Calculated properties

[RPBE ΔSCF on r2SCAN+rVV10 geometries] clean Ir(111), Si atom (in a molecule with no bond to the surface; bonded to N and 3 C; one of 2 alike) of intact adsorbed SiMe3(NHSiMe3), at a coverage of 0.98/nm² (remark: its lab check passed, but had no case like this; at best metastable, as a reacted form is lower): Si 2p3/2 binding energy (referenced to the Fermi level, calibrated to one measured line) = 99.76 eV
[r2SCAN ΔSCF on HSE06 geometries] amorphous InGaZn4O7 capped with amorphous Al2O3, Al atom (bonded to 5 O at 1.75 to 2.08 Å; bonded to the added O; 2.1 Å into the amorphous Al2O3 from the interface) at interstitial O (charge -2; 0.3 Å into the amorphous Al2O3 from the interface) in a stack (remark: atoms' shifts narrowly missed their lab check; one small model of the interface; includes a wider rearrangement of the stack; atoms move off their sites; the frozen core made Al's shifts 12% off in test molecules): Al 2p BE shift (reference: mean peak position inside the amorphous Al2O3, defect absent) = -0.56 eV